Relaxed structures from a DFT study of Ge on Al's site in Ga7AlAs8 (F-43m)

They can include metastable forms and reference structures, such as a clean host or a free molecule. Learned potentials proposed many of the starting structures, and made any amorphous part.

A periodic cell (Al3As32Ga28Ge, net moment 1 μB), relaxed in DD-RSH-CAM:
64
Lattice="0 11.3396 0 -11.3396 0 0 0 0 11.3396" pbc="T T T"
Al -0.008 5.663 0.007
Ga -2.829 8.507 0.001
Al -5.673 11.328 0.008
As -7.087 1.406 1.395
As -1.414 1.419 1.413
As -9.93 4.249 1.396
As -4.25 4.25 1.404
As -7.086 7.087 1.405
As -1.421 7.082 1.42
As -9.915 9.922 1.413
As -4.254 9.915 1.42
Ga -8.506 0.007 2.832
Ga -11.329 2.83 2.831
Ga -5.657 2.81 2.803
Ga -2.838 5.645 2.838
Ga -8.526 5.679 2.802
Ga -5.69 8.498 2.838
Ga -0.001 8.507 2.828
Ga -2.829 11.334 2.828
As -4.246 1.415 4.245
As -7.09 4.246 4.181
As -1.405 4.249 4.249
As -9.921 7.09 4.245
As -7.087 9.931 4.249
As -9.924 1.412 4.263
As -4.269 7.065 4.268
As -1.422 9.914 4.253
Ga -5.667 0.004 5.666
Ga -8.495 2.84 5.661
Ga -2.803 2.809 5.656
Ge -5.707 5.629 5.707
Ga -11.331 5.669 5.667
Ga -8.527 8.532 5.656
Ga -2.84 8.497 5.689
Al -0.008 11.327 5.671
As -7.081 1.426 7.081
As -1.395 1.406 7.086
As -4.182 4.244 7.09
As -9.909 4.254 7.081
As -1.406 7.086 7.085
As -7.092 7.154 7.09
As -9.93 9.941 7.086
As -4.25 9.931 7.086
Ga -8.501 0.005 8.501
Ga -2.831 0.006 8.504
Ga -11.331 2.835 8.501
Ga -5.661 2.839 8.495
Ga -8.497 5.674 8.495
Ga -2.804 5.679 8.526
Ga -11.329 8.504 8.504
Ga -5.657 8.531 8.525
As -9.918 1.418 9.918
As -4.262 1.41 9.924
As -1.396 4.249 9.929
As -7.082 4.254 9.908
As -9.925 7.073 9.924
As -4.246 7.09 9.921
As -7.086 9.94 9.929
As -1.413 9.922 9.916
Ga -11.337 -0.001 11.336
Ga -8.501 2.835 11.331
Ga -2.832 2.83 11.328
Ga -5.668 5.668 11.33
Ga -8.505 8.504 11.328

A periodic cell (Al3As32Ga28Ge, charge -1), relaxed in DD-RSH-CAM:
64
Lattice="0 11.3396 0 -11.3396 0 0 0 0 11.3396" pbc="T T T"
Al -0.016 5.664 0.012
Al -5.651 11.3 0.012
As -7.057 1.417 1.37
As -1.39 1.416 1.386
As -9.899 4.259 1.37
As -4.193 4.282 1.383
As -7.034 7.123 1.383
As -1.425 7.075 1.421
As -9.899 9.925 1.386
As -4.24 9.89 1.421
Ga -8.479 0.004 2.797
Ga -11.31 2.837 2.797
Ga -5.613 2.834 2.758
Ga -8.482 5.703 2.758
Ga -11.328 8.508 2.803
Ga -2.807 11.327 2.803
Ga -2.907 5.759 2.903
Ga -5.556 8.408 2.902
As -7.101 4.215 4.118
As -9.952 1.364 4.222
As -4.221 1.422 4.217
As -1.387 4.282 4.188
As -9.893 7.095 4.217
As -7.034 9.928 4.188
As -1.425 9.89 4.237
As -4.449 6.867 4.445
Ga -8.507 2.808 5.581
Ga -2.762 2.834 5.609
Ga -11.317 5.671 5.64
Ga -2.907 8.409 5.552
Ga -8.482 8.554 5.608
Ga -5.645 11.338 5.64
Al -0.016 11.299 5.647
Ge -6.403 4.913 6.399
As -7.046 1.443 7.042
As -9.873 4.269 7.042
As -1.387 7.123 7.03
As -4.192 9.929 7.03
As -1.374 1.416 7.052
As -4.121 4.215 7.097
As -7.101 7.195 7.097
As -9.899 9.942 7.053
Ga -8.461 0.019 8.457
Ga -2.801 0.004 8.475
Ga -5.584 2.808 8.503
Ga -11.296 2.854 8.457
Ga -8.507 5.73 8.503
Ga -2.761 5.703 8.478
Ga -11.311 8.514 8.474
Ga -5.613 8.554 8.478
As -9.887 1.429 9.883
As -4.225 1.364 9.947
As -7.046 4.269 9.868
As -1.374 4.259 9.896
As -9.951 7.09 9.947
As -4.221 7.095 9.889
As -7.056 9.941 9.895
As -1.39 9.925 9.895
Ga -11.307 0.008 11.303
Ga -2.801 2.837 11.307
Ga -8.461 2.854 11.291
Ga -5.644 5.671 11.312
Ga -8.479 8.513 11.307
Ga -2.807 8.508 11.324
